DFT results

AgRhSe₂ (R-3m); rSCAN; reflectivity at 589 nm 50.62 %; index of refraction at 589 nm 3.553; imaginary part of the refractive index at 589 nm 2.838; index of refraction at 193 nm 1.597; imaginary part of the refractive index at 193 nm 1.521
Lu2C3N6 (C2/m); HSE06; calculated Eg^dir 3.901 eV